r2SCAN with HSE06 band edges gives amorphous HfSiO₄ with a crystalline Mo₃AlN₄ overlayer (remark: a learned potential made the glass; doubtful) a φBp of 4.684 eV.
HSE06 + SOC predicts that In0.1875Al0.125Ga0.6875As/In0.5Al0.5As0.3125P0.6875 on GaAs(001) has a CBO (second layer relative to the first layer) of 0.275 eV, a VBO (first layer relative to the second layer) of 0.541 eV, a calculated Eg(first layer) of 1.229 eV and a calculated Eg(second layer) of 2.046 eV.
r2SCAN with HSE06 band edges predicts that ZrNi on SiGe(110) (remark: this method failed its lab check) has a φBn of 0.51 eV and a φBp of 0.52 eV.
r2SCAN with HSE06 band edges predicts that α-FeSi2 on Cd2SeTe(001) (remark: this method failed a lab check: a barrier's change between two contacts on one III–V crystal; this method failed a lab check: a barrier's change between two nitrides or other such compounds on Si or Ge) has a φBn of 0.18 eV and a φBp of 0.91 eV.